At the PBE+D3(BJ) level, a neutral vacancy on the S sublattice (V$_\text{S}$) (site 4 of 4) in ordered W$_{0.75}$Mo$_{0.25}$STe (Pm, #6) (relative to the pure elements, supercell of 24 atoms) shows a formation energy of 2.83 eV.

According to PBEsol, InAlO$_3$ (R3c, #161) has a directionally averaged hole effective mass (harmonic mean) of 2.707 m_e, a shear modulus (VRH average) of 101.8 GPa, a polycrystalline Young's modulus (Hill) of 257.2 GPa, an elastic stiffness coefficient c$_{11}$ of 376.0 GPa and an elastic stiffness coefficient c$_{12}$ of 155.3 GPa.

At the PET-OMat-S (machine-learned potential) level, the (010) surface of ordered Sc$_{0.75}$Al$_{0.25}$N (C2/m, #12) (6.2 Å slab) shows a surface formation energy of 2.30 J/m^2.

According to r2SCAN+rVV10, a 2D form of ordered SnS$_{0.5}$Se$_{0.5}$ (Amm2, #38) (2-layer) has a mean nearest-neighbor separation of 2.625 angstrom, a geometric thickness (center to center of the outermost atoms) of 8.705 angstrom and an average interlayer spacing of 5.827 angstrom.